Calculated properties

| formula | space group | case | method | ΔEf [eV per atom] |
|---|---|---|---|---|
| CaNi2B6 | Immm | without spin polarization | DFT-PBE | -0.27 |
| Na4VO4 | P-1 | - | DFT (r2SCAN) | -2.07 |